DFT results

monoclinic benzene (C₆H₆) in P2₁/c, #14, pressure: 1 GPa
functional: HSE06+D3
remark: doubtful: two programs disagree under rVV10
relative volume change: -8.332 %

tetragonal pentaerythritol (C₅H₁₂O₄), pressure: 6 GPa
functional: HSE06+D3
relative volume change: -14.65 %

wurtzite MnS, pressure: 1.5 GPa
functional: DFT-PBEsol
remark: not the ground state
relative volume change: -3.220 %

Ti₃Nb₄N₇ in R3̄m, #166, pressure: 1.5 GPa
functional: DFT (r2SCAN)
relative volume change: -0.480 %

CaAg₂S₂ in P3̄m1, #164, pressure: 10 GPa
functional: hybrid DFT (HSE06)
relative volume change: -11.47 %

NbF₅ in P4/n, #85, pressure: 1.5 GPa
functional: HSE06+D3
relative volume change: -8.013 %

PtAu₂AgIn₂ in R3m, #160, pressure: 6 GPa
functional: DFT (r2SCAN)
relative volume change: -5.228 %

Zr₂VS₄Se₂ in P3m1, #156, pressure: 4 GPa
functional: r²SCAN+D3(BJ)
relative volume change: -8.711 %